DFT results

At the RPBE on rescaled r2SCAN geometries level, (0001) cleavage with Al replacing Ru atoms at the fracture plane in Ru (space group No. 194) (Al areal density 15.79 nm⁻², i.e. 1 per 2D primitive cell, uncharged cell, interlayer spacing 2.13 Å at the cut) (remark: not checked against measurements) shows a change in rigid work of separation per Al atom relative to the pure crystal of -0.21 eV, a maximum traction under rigid separation (estimated at the r2SCAN peak-traction opening) of 33.5 GPa and an estimated change in peak cohesive stress (σ_max − σ_max,pure)/σ_max,pure at the r2SCAN peak-traction opening of -1.7 %.